Calculated properties

Calculations on N1 O1 P1 (space group I4̄3m) with a learned potential, quasi-harmonic to first order, on a structure that the potential relaxed and DFT didn't yield a mean linear thermal expansion at 300 K by a learned potential of 2.9 10⁻⁶/K, a mean linear thermal expansion from 300 to 1000 K by a learned potential of 4.9 10⁻⁶/K, a mean Grüneisen parameter at 300 K by a learned potential of 0.10, a thermal pressure coefficient at 300 K by a learned potential of 0.12 MPa/K, a thermal expansion along a at 300 K by a learned potential of 2.9 10⁻⁶/K and a thermal expansion along b at 300 K by a learned potential of 2.9 10⁻⁶/K.
Calculations on B8 Mg3 Sc1 (space group P6/mmm) with a learned potential, quasi-harmonic to first order, on a structure that the potential relaxed and DFT didn't yield a mean linear thermal expansion at 300 K by a learned potential of 7.6 10⁻⁶/K, a mean linear thermal expansion from 300 to 1000 K by a learned potential of 10.0 10⁻⁶/K, a mean Grüneisen parameter at 300 K by a learned potential of 1.29, a thermal pressure coefficient at 300 K by a learned potential of 3.53 MPa/K, a thermal expansion along a at 300 K by a learned potential of 5.5 10⁻⁶/K and a thermal expansion along b at 300 K by a learned potential of 5.5 10⁻⁶/K.
Calculations on Ca1 Cs2 F6 Hg1 (space group Fm3̄m) with a learned potential, quasi-harmonic to first order, on a structure that the potential relaxed and DFT didn't yield a mean linear thermal expansion at 300 K by a learned potential of 13.2 10⁻⁶/K, a mean linear thermal expansion from 300 to 1000 K by a learned potential of 14.3 10⁻⁶/K, a mean Grüneisen parameter at 300 K by a learned potential of 1.14, a thermal pressure coefficient at 300 K by a learned potential of 2.36 MPa/K, a thermal expansion along a at 300 K by a learned potential of 13.2 10⁻⁶/K and a thermal expansion along b at 300 K by a learned potential of 13.2 10⁻⁶/K.